Calculated properties

r2SCAN predicts that a Ca substitutional on Ni in NiSi (Pnma, No. 62) has a q_Bader(Ca) of 1.20 e, a magnetic moment on the Ca atom of 0 μ_B, a relaxation volume ΔV_rel of 19.9 Å³, a shortest Ca-Ni interatomic distance of 2.61 angstrom and a shortest Ca-Si interatomic distance of 2.65 angstrom.
r2SCAN predicts that Ca on Al's site next to Hf on Al's site in wurtzite AlN (P63mc) (charge 0, atom: Ca with 4 N at 2.19 to 2.23 Å, part of the defect) has a QTAIM atomic charge of Ca in the ground state of 1.39 e.
r2SCAN predicts that a Ca substitutional on Hf neighboring a Si substitutional on Hf in monoclinic HfO2 (charge -2, atom: Ca with 7 O at 2.18 to 2.42 Å, part of the defect) has a QTAIM atomic charge of Ca in the ground state of 1.57 e.